LaLuCo2Si2 [Imma, orthorhombic], +1.2% [100] uniaxial strain / r2SCAN / cell parameter a 5.501 Å / b lattice parameter 5.459 Å / ρ_calc 7.263 g/cm³ / mean nearest-neighbour (NN) spacing 2.503 Å / d_min(La–first shell) 2.996 Å / maximum distance from La to its first-shell neighbors 3.965 Å
KLi2F3 [Immm, orthorhombic], under biaxial strain of +0.8% in the (010) plane / G0W0+BSE / lowest direct exciton binding energy 1.760 eV / energy of the first bright exciton 10.05 eV / n at 589 nm including e–h interaction 1.408
YbPdLi4 [F-43m] / HSE06 / volume 19.0 Å³ per atom
Cd2HfO4 [C2/m, monoclinic] / PBEsol / volume 13.4 Å³ per atom
delafossite AgInO2 [R-3m, rhombohedral], -2.4% [1-100] uniaxial strain / PBEsol / computed bandgap energy 0.20 eV [observed: unstrained AgInO2 (R-3m): band gap 2.0 eV]
RuCu2 [Immm, orthorhombic], same cell size and shape as AgCu2 / WC / near-Fermi-level density of states (DOS, window half-width ≈ 0.2 eV) 1.194 states/eV per atom / Fermi velocity averaged over the Fermi surface 2.782 10⁵ m/s / direction-averaged Drude plasma frequency 5.152 eV / orientationally averaged ρλ figure of merit 7.125 10⁻¹⁶ Ω m²
PdCu2Sn2 [P-6m2, hexagonal] / r2SCAN (remark: without LO-TO splitting) / highest Γ-point phonon frequency 222 cm^-1
TaCoCu4 [F-43m, cubic], same cell size and shape as TaIrCu4 / PBEsol+DMFT / largest local d moment surviving at long times in the paramagnet 0.335 μ_B / largest instantaneous d-shell moment m_inst 1.505 μ_B / mass enhancement m*/m 1.300
CaO2 [Cmcm, orthorhombic], under biaxial strain of +1.5% in the (001) plane / r2SCAN / total energy per atom referenced to zero strain 2.561 meV atom⁻¹ / ⟨σ∥⟩ (tension positive) 2.276 GPa
Al3P2As [P3m1], +1.5% biaxial strain in the (0001) plane / ωB97X / computed bandgap energy 6.59 eV
Ta6NiPt3 [Amm2, orthorhombic] / EAM (force field) / vt (polycrystal) 1.610 km s⁻¹ / Debye characteristic temperature from elastic data 211.7 K
Mn2Fe4AlIn5 [I4/mmm] / MACE-MPA-0 (machine-learned potential) / volume 16.3 Å³ per atom
Ti2Rh [I4/mmm], +1% biaxial strain in the (100) plane / optB88-vdW / near-Fermi-level density of states (DOS, window half-width ≈ 0.2 eV) 0.501 states/eV per atom / Fermi velocity averaged over the Fermi surface 4.000 10⁵ m/s / total energy per atom referenced to zero strain 2.775 meV atom⁻¹ / ⟨σ∥⟩ (tension positive) 2.751 GPa
SrPt2Au3 [P6/mmm, hexagonal] / HSE06 / enthalpy of formation -0.47 eV/atom
Zr2Co2Ni [Immm] / PBEsol / min. optical phonon freq. at Γ (imag. as negative) 108.5 cm^-1
ScPd2Zn [P4/mmm, tetragonal] / PBEsol / Debye characteristic temperature from elastic data 274.5 K
GaAlNP [P3m1, trigonal], at p = 3 GPa / LDA / computed bandgap energy 0.00 eV
Fe3PtPd2 [Cmmm, orthorhombic] / r2SCAN / near-Fermi-level density of states (DOS, window half-width ≈ 0.2 eV) 0.600 states/eV per atom / spin polarization P close to the Fermi level -61.59 % / largest atomic spin magnetic moment 3.289 μ_B
ordered In0.25Ga0.75P0.5As0.5 [R3m, rhombohedral] / r2SCAN+SOC / computed bandgap energy 0.53 eV
Pt2AuAl [P4/mmm, tetragonal] / PBEsol / min. optical phonon freq. at Γ (imag. as negative) 96.98 cm^-1
Ga2Se5 [I4/m, tetragonal] / HSE06 / computed bandgap energy 2.39 eV
MnHfH6 [R-3m, rhombohedral] / HSE06 / min. optical phonon freq. at Γ (imag. as negative) -419.4 cm^-1
TiNbAl [P6_3/mmc, hexagonal] / PBEsol / C33 315.8 GPa / C44 66.97 GPa / Voigt-Reuss-Hill Poisson ratio ν_VRH 0.267 / longitudinal acoustic velocity (polycrystalline average) 6.710 km s⁻¹ / vt (polycrystal) 3.785 km s⁻¹ / Debye characteristic temperature from elastic data 494.0 K
Cd6Se2TeS3 [P1, triclinic] / PBEsol+D3(BJ) / harmonic mean of the directional hole effective masses 0.228 m_e
MnFe2Co3Si6 [C2/m, monoclinic] / PBEsol+SOC / magnetization M 0.12 μB/atom
In2Ga3BSb6 [Pmm2, orthorhombic] / BEEF-vdW / near-Fermi-level density of states (DOS, window half-width ≈ 0.4 eV) 0.089 states/eV per atom
CaSe3 [Pc, monoclinic], same cell size and shape as BaSe3 / PET-OMAD-S (machine-learned potential) / min. optical phonon freq. at Γ (imag. as negative) -43.77 cm^-1
Ca3NAs [P6_3/mmc, hexagonal] / LDA / enthalpy of formation -1.19 eV/atom
Ge5Si [P2_1, monoclinic] / HSE12s+SOC / computed bandgap energy 1.04 eV
CsRb2Ir3Te6 [Cm, monoclinic] / r2SCAN-L (remark: doubtful: it includes the strain energy of another functional's geometry) / enthalpy of formation -0.59 eV/atom
Pb5Ge2Si3 [Imm2], on the lattice of Sn5Ge2Si3 / SG4 / near-Fermi-level density of states (DOS, window half-width ≈ 0.2 eV) 0.192 states/eV per atom
HfZrSnC [P-3m1, trigonal] / HSEsol (remark: without LO-TO splitting) / highest Γ-point phonon frequency 607 cm^-1